HSE06 predicts that an O vacancy near the interface of orthorhombic Hf0.5Zr0.5O2(100) on amorphous Al2O3 (0.1 Å into the amorphous Al2O3 from interface 2, at a site bonded to 2 Al + 1 Hf + 1 Zr) (remark: one site in one model; the glass itself may hold the carrier; a broken-symmetry spin state; this method missed its lab check) has a position of the -1/-2 level above the valence-band top of orthorhombic Hf₀.₅Zr₀.₅O₂ of 5.32 eV, a (-1/-2) CTL below the CBM of orthorhombic Hf₀.₅Zr₀.₅O₂ of 0.25 eV, a thermodynamic transition level ε(-1/-2) relative to the valence band maximum of amorphous Al₂O₃ of 4.85 eV and a trap depth below the conduction band of amorphous Al₂O₃, -1/-2 transition of 0.59 eV.
HISS predicts that Si on Hf's site near the interface of orthorhombic Hf0.5Zr0.5O2(100) on amorphous SiO2 (6.3 Å into the orthorhombic Hf0.5Zr0.5O2 from interface 1, at a site bonded to 7 O) (remark: one site in one model; a metastable level in HSE06; involves a charge at which the stack's own anions bond to each other; the same calculation in HSE06 missed its lab check) has a position of the +2/+1 level above the valence-band top of orthorhombic Hf₀.₅Zr₀.₅O₂ of 1.88 eV.